First-principles data

Compound  Symmetry  Case  Method  Remark  Result  measured
titanium lead oxide (Ti2PbO2)  No. 139  -  HSE06  doubtful: the cell isn't fully relaxed  calculated band gap 0.0 eV  -
hcp gold  No. 194  -  HSEsol  -  density of electronic states g(E) within roughly 0.4 eV on either side of the Fermi level 0.283 states/eV per atom  -
intermetallic NbNi2  No. 71  -  r2SCAN  -  volumetric mass density 9.083 g/cm3; average nearest-neighbor distance 2.569 Å; a-axis lattice constant 2.756 Å; lattice constant b 3.540 Å; c-axis length 7.883 Å; ⟨d⟩ from the Nb site to its 12 NNs 2.637 Å  -
rubidium yttrium telluride (RbYTe2)  No. 164  -  SG4  -  volume per atom 36 Å³ per atom  -
MgZnS2  Pmn21  -  PBEsol  -  calculated min. direct gap 2.521 eV  -
indium arsenide (In3As2)  No. 166  -  GFN1-xTB (tight binding)  -  volume per atom 21 Å³ per atom  -
Pd3Ga2B  Pmm2  -  PET-OMat-S (machine-learned potential)  -  shear modulus (VRH average) 39.05 GPa; Young's modulus (Voigt–Reuss–Hill average) 107.2 GPa; Poisson's ratio νH in the Hill approximation 0.372; vL (polycrystal) 4.587 km/s; polycrystalline transverse sound velocity 2.070 km/s; elastic-constant Debye temperature TD 286.6 K  -
magnesium orthostannate (Mg2SnO4)  No. 55  -  PBEsol  -  volume per atom 11 Å³ per atom  -
Pb3CGe2  No. 119  -  LDA  -  bulk elastic modulus 60 GPa  -
KPdO6Br  No. 149  -  SevenNet-0+D3(BJ) (machine-learned potential)  -  bulk elastic modulus 49 GPa  -
cesium lead bromide (CsPbBr3)  No. 140  -  HISS  -  calculated min. direct gap 2.680 eV  -
β-gallium oxide  -  +1.2% biaxial strain in the (100) plane  B3PW91  -  calculated min. direct gap 4.364 eV  unstrained Ga2O3 (β, C2/m): smallest direct gap = 4.9 eV (ARPES)
Cd5MgS4Te2  P3m1  -  PBEsol  -  wavenumber of the lowest-lying optical phonon at the Brillouin zone centre (negative if imaginary) 19.92 cm^-1  -
In2TeN  No. 123  -  TPSS  doubtful: it includes the strain energy of another functional's geometry  mixing energy relative to InTe and InN in the Fm-3m structure 796.8 meV/atom  -
ZrRuAl  Cmcm  -  vdW-DF2  -  density of electronic states g(E) within roughly 0.2 eV on either side of the Fermi level 0.598 states/eV per atom  -
Tl2PbGeBr6  R3  -  PBEsol  -  bulk elastic modulus 23 GPa  -